Calculated properties

Si2H6Te (P-1) was studied in r²SCAN+rVV10, where its net magnetization equals 0.0 μ_B/atom. Within HSEsol, LiMoO2 (F-43m) is found to have a net magnetization of 0.0 μ_B/atom. Within DFT-r2SCAN, TiMg2O4 (Pbam) is found to have a net magnetization of 0.0 μ_B/atom. FeO2H2F (Cm) was studied in DFT-r2SCAN, where its net magnetization equals 0.0 μ_B/atom.